Within SCAN+rVV10, a neutral missing Al atom (V_{Al}) (next to 5 Al, 4 Co and 1 Sc) in ScCo4Al8 [I4/mmm] (26 atoms per supercell, pure elements as reference) (remark: doubtful: it includes the strain energy of another functional's geometry) is found to have an energy of formation of 2.47 eV.